- cubic As₄GeS₈ (space group F4̄3m): rSCAN volume 22.7 Å³/atom
- NaCaP (space group F-43m): DFT (PBEsol) lowest optical phonon at the zone centre (negative if imaginary) 202.8 cm⁻¹, mean electronic relative permittivity 6.080, onset of strong absorption (10 per μm) 2.161 eV, reflectance at 589 nm 30.39 %, refractive index at 589 nm 3.415, extinction coefficient at 589 nm 0.363
- orthorhombic Ba₃SSe₂ (space group Immm): hybrid DFT (HSE06) lattice constant a 4.631 Å, lattice constant b 6.562 Å, lattice constant c 13.91 Å, density 4.730 g/cm³, mean distance to the nearest neighbour 3.253 Å, shortest distance from Se to its first shell of neighbours 3.282 Å
- cubic MnPt₂Sb (space group Fm3̄m): DFT-LDA density of states within about 0.2 eV of the Fermi level 0.601 states/eV per atom, mean Fermi velocity 5.459 10⁵ m/s, spin polarisation near the Fermi level -14.19 %, largest spin moment on one atom 3.779 μB
- Na2SiS3 (space group Cmc21): PET-MAD-S 1.6 (machine-learned potential) (remark: without LO-TO splitting) top optical phonon 575 cm-1
- orthorhombic Zn₂Al (space group Immm): DFT (PBEsol) elastic Debye temperature 248.7 K
- trigonal ordered Mg₀.₂₅Cd₀.₇₅Se₀.₂₅Te₀.₇₅ (space group P3m1): LDA (VWN) mean electron mass 0.07 m_e
- SrPbPI (space group Pmm2): hybrid DFT (HSE06) calculated smallest direct gap 1.732 eV, median energy of the optical transitions 4.369 eV